Co3Cu3S8 (R-3m, #166), iron substitutional on copper (6-fold site), site fraction 1/6 | DFT-PBEsol | substitution energy -1.30 eV
La2Au4Ga3Sb (P-4m2, #115), tin substitutional on antimony, site fraction 1/4 | DFT (r2SCAN) | substitution energy -0.20 eV
Au4InSn5 (C2/m, #12), lithium substitutional on gold (next to 2 In and 4 Sn), site fraction 1/20 | DFT (r2SCAN) | substitution energy 0.10 eV
Nb3N (Pnma, #62), titanium substitutional on niobium (14-fold site), site fraction 1/24 | N12 (remark: doubtful: it includes the strain energy of another functional's geometry) | substitution energy -0.27 eV
ordered Rb1.5K0.5NaBi (P3m1, #156), tin substitutional on bismuth (site 1 of 2), site fraction 1/8 | DFT-PBEsol | substitution energy 1.32 eV
Nb2CN (P-6m2, #187), oxygen substitutional on nitrogen (site 2 of 2), site fraction 1/12 | MACE-MPA-0 (machine-learned potential) | substitution energy -0.88 eV
SiC2N4 (Pn-3m), Ru substituting for Si, 1 in 8 | DFT-PBEsol | substitution energy 6.46 eV
Cu2Ti3O8 (C2/m), Zr substituting for Ti (site 1 of 2), 1 in 6 | r²SCAN+D3(BJ)-ATM (remark: not the ground state) | substitution energy -0.24 eV
Hf2VPd2Ni2As4 (Pm), In substituting for Pd (10-fold site), 1 in 6 | vdW-DF2 (remark: doubtful: it includes the strain energy of another functional's geometry) | substitution energy 2.21 eV
ordered In2.5Al0.5NAs2 (P3m1, #156), tin substitutional on arsenic (site 1 of 4), site fraction 1/12 | DFT (r2SCAN) | substitution energy 1.71 eV
Cs2AgInCl6 (caesium silver indium chloride) (I4/mmm, #139), tellurium substitutional on chlorine, site fraction 1/18 | hybrid DFT (HSE06) | substitution energy 3.19 eV
Mg2YCu2Ge2 (R-3m), As substituting for Ge, 1 in 14 | hybrid DFT (HSE06) (remark: doubtful: it includes the strain energy of another functional's geometry) | substitution energy -0.06 eV
Th2S3-type dititanium trioxide, hafnium substitutional on titanium (site 2 of 2), site fraction 1/16 | PET-OMat-S (machine-learned potential) | substitution energy -0.70 eV
SO3 (sulfur(VI) oxide) (P21/c, #14), vanadium substitutional on sulfur, site fraction 1/8 | r²SCAN+D3(BJ) | substitution energy -2.42 eV
VTa4NbC6 (P3m1, #156), manganese substitutional on vanadium, site fraction 1/4 | MACE-MPA-0 (machine-learned potential) | substitution energy 1.78 eV
FeIr5 (P4/mmm), Al substituting for Fe, 1 in 8 | MACE-MPA-0 (machine-learned potential) | substitution energy -1.29 eV